Computed values

When cleavage fracture on (10-10) planes in zinc metal [P6$_{3}$/mmc, no. 194] (cut between atomic planes 1.51 Å apart) is calculated with PBEsol on rescaled r²SCAN geometries (remark: not checked against measurements), the unrelaxed work of separation (both surfaces combined) is 2.06 J m⁻² and the ideal cleavage strength (rigid separation, estimated at the opening where the r2SCAN stress peaks) is 14.9 GPa.
When a bromine atom occupying an oxygen lattice site (BrO) in baddeleyite-type hafnium(IV) oxide (on the O site with 3 Hf neighbours at a mean 2.08 Å, net spin 0 μB at charge +3 and 1 μB at charge +2) is calculated with HSE06 (remark: it has rearranged away from the named sites; a lower electronic state was found; one charge is never the lowest (negative U); the host also self-traps holes; such barriers missed their lab check, and real ones can be far lower), the classical activation energy for hole capture at charge +2, from the CC diagram is 0.16 eV and the Marcus barrier for hole capture in charge state +2 is 0.17 eV.
We ran r2SCAN on an O atom (bonded to 1 In, 1 Ga and 2 Zn; 3.52 Å from the defect) at an O vacancy (charge +2; the missing O was bonded to 3 In and 1 Ga; nearest metals In at 2.0 Å, In at 2.4 Å, In at 2.7 Å, Ga at 2.9 Å and In at 3.2 Å) in amorphous In-Ga-Zn oxide (In:Ga:Zn = 4:2:3) (remark: such values missed their lab check; a learned potential made the glass) and found that its C_Q (e²qQ/h) of ¹⁷O is -2.82 MHz and its asymmetry η$_{Q}$ of the quadrupole coupling tensor is 0.52.
We ran ωB97X-D3(BJ) on gaseous CrBr4⁺ (doublet, cation of: chromium tetrabromide) (remark: a ground state's spin is unsure) and found that its distance from central Cr to ligand Br is 2.167 Å, its smallest Br–Cr–Br bond angle is 109 ° and its maximum bond angle θ(Br-Cr-Br) is 110 °.
We ran r2SCAN on an O atom (bonded to 2 In, 1 Ga and 1 Zn; 2.46 Å from the defect) at an O vacancy (charge +2; the missing O was bonded to 2 In and 2 Zn; nearest metals In at 2.4 Å, Zn at 2.4 Å, In at 2.4 Å, Zn at 2.5 Å and Zn at 3.2 Å) in amorphous InGaZnO4 (cooled at 270 K/ps) (remark: such values missed their lab check; a learned potential made the glass; the sign means little, as η is near 1) and found that its C_Q (e²qQ/h) of ¹⁷O is -1.32 MHz and its asymmetry η$_{Q}$ of the quadrupole coupling tensor is 0.93.
When a hydroxyl's O at interstitial H (charge -1; with two electrons trapped on metals) in amorphous In-Ga-O with In:Ga = 1:1 is calculated with LAK ΔSCF on r²SCAN geometries (remark: a learned potential made the glass; without the cell's charged background, about 0.2 eV higher per unit of positive charge; some sites may ionize in a larger cell; some sites aren't minima in HSE06; most sites include a lasting rearrangement of the glass; most sites are probably less stable than at charge +1), the relative O 1s binding energy (O mean in the defect-free film set to zero), mean across the 3 sites with 1 In + 2 Ga coordination is 1.28 eV.
When an O atom (neighbours Zn at 1.97 Å (which has 4 O), In at 2.13 Å (6 O), Zn at 2.13 Å (4 O), In at 2.15 Å (5 O); 2.89 Å from the defect) at an O vacancy (charge +2; the missing O was bonded to 2 Ga and 1 Zn; nearest metals Zn at 2.1 Å, Ga at 2.3 Å, Ga at 2.8 Å, Zn at 3.1 Å and In at 3.1 Å) in amorphous In-Ga-Zn-O (In:Ga:Zn = 2:1:2) is calculated with r2SCAN (remark: such values missed their lab check; a learned potential made the glass), the C_Q (e²qQ/h) of ¹⁷O is 3.01 MHz and the asymmetry η$_{Q}$ of the quadrupole coupling tensor is 0.52.
We ran transition-state theory on HSE06-D3(BJ)//r²SCAN+rVV10 on MoO2Cl2 adsorbed on a full inhibitor layer of hexafluoroacetylacetone (enol) (bound by Hhfac + OH* → C5HO2F6* + H2O; 2.7 per nm²), less one molecule per cell, on amorphous Al$_{2}$O$_{3}$ with 7.2×10¹⁴ OH/cm² (1.11 nm² cell, gas at 10 Pa) (remark: not checked against measurements; one patch of a glass that a learned potential made; the slab has a lower form; with estimated vibrations) and found that its log10 of the fractional coverage of physisorbed or chemisorbed intact molecules in equilibrium with the gas at 400 °C, not counting reactions is -11.1.
We ran transition-state theory on r²SCAN+rVV10 on MoCl5 adsorbed on a full inhibitor layer of trimethoxy(phenyl)silane (bound by SiPh(OMe)3 + H* → SiC8H11O2* + CH4O; 2.1 per nm²), less one molecule per cell, on amorphous SiO2 with 4.1 OH per nm² (1.45 nm² cell) (remark: not checked against measurements; one patch of a glass that a learned potential made; the reference layer relaxed to a lower form; the slab has a lower form; with estimated vibrations) and found that its Arrhenius activation energy of molecular desorption at 400 °C is 1.17 eV, its log10(A$_{des}$ / s⁻¹) for molecular desorption at 400 °C is 17.6, its log10 of the molecular desorption rate constant in s⁻¹ at 250 °C is 6.3, its log10 of the molecular desorption rate constant in s⁻¹ at 400 °C is 8.8 and its log10 of the molecular desorption rate constant in s⁻¹ at 550 °C is 10.4.
We ran ωB97M-V/C-PCM//B3LYP-D4 with no outer waters on the binding of F⁻ to [MoF$_{4}$(H$_{2}$O)$_{2}$] in water to give [MoF$_{5}$(H$_{2}$O)]⁻ and H$_{2}$O (remark: the same calculation in ωB97M-V/SMD missed its lab check; a structure keeps a stray imaginary mode) and found that its lg K for complex formation at 25 °C is 20.8.
When the gas-phase dissociative ionization e⁻ + ZnEt(OEt) → ZnEt + OEt⁺ (rearranged) + 2 e⁻ is calculated with CCSD(T)//ωB97X-D3(BJ) (remark: not checked against measurements), the thermochemical threshold E$_{th}$(0 K) is 10.19 eV.
We ran LDA on an antiparallel bilayer of boron phosphide on WS2 sliding from AbA Ba to AbA Cb stacking (sites lettered from the bottom, anions in capitals, strained to a common lattice) (remark: not checked against measurements) and found that its peak interlayer shear stress (out of AbA Cb stacking) is 654 MPa.